Simulation summary

transition-state theory on rev-vdW-DF2//r²SCAN+rVV10 predicts that dicarbonyl(cyclopentadienyl)(ethyl)ruthenium adsorbed on a full inhibitor layer of (dimethylamino)trimethylsilane (bound by SiMe3(NMe2) + H* → SiC3H9* + C2H7N; 2.8 per nm²), less one molecule per cell, on amorphous SiO2 with 4.1 OH/nm² (1.45 nm² supercell, gas pressure 10 Pa) (remark: not checked against measurements; one patch of a glass that a learned potential made; the slab has a lower form; with estimated vibrations) has a log10 of the equilibrium fractional coverage by the intact molecule, ignoring reactions (250 °C) of -8.4.